Simulation summary

According to DFT (r2SCAN), the O interstitial at SiO2/4H-SiC interfaces on the two polar faces (5.0 Å deep in amorphous SiO2, counted from interface 2 (C face (000-1) of 4H-SiC), coordinated by 2 Si at charge 0, by 2 Si at charge -2) (remark: one site in one model; includes a wider rearrangement of the stack; the defect moves or rebonds away from this site; not converged with the cell's size; its depth differs with its charge; the same calculation in HSE06 missed its lab check) has a Hubbard U of the defect level, U_eff, with q = -1 as the middle charge state of 0.45 eV.